Calculated properties

We ran r2SCAN+rVV10 on an α-In2Se3-type monolayer of In2S2Se (S-In-S-In-Se from the bottom) (the polar form is the one with its fourfold metal below, uniform polarization reversal at fixed lattice, starting with the fourfold metal below and sixfold above, s is the path length over all atoms) (remark: not checked against measurements) and found that its height of the central anion above the average metal height at s = 0.37 Å is 0.38 angstrom, its height of the central anion above the average metal height at s = 0.74 Å is 0.35 angstrom, its height of the central anion above the average metal height at s = 1.12 Å is 0.29 angstrom, its height of the central anion above the average metal height at s = 1.49 Å is 0.22 angstrom, its height of the central anion above the average metal height at s = 1.87 Å is 0.14 angstrom and its height of the central anion above the average metal height at s = 2.26 Å is 0.05 angstrom.